First-principles data

| crystal | space group | functional | remark | orientationally averaged effective hole mass (harmonic average) [m_0] |
|---|---|---|---|---|
| rhombohedral titanium rhodium cobalt germanide TiRhCoGe | R3m, #160 | PBEsol | doubtful: the gap is so narrow that the bands may be inverted | 0.455 |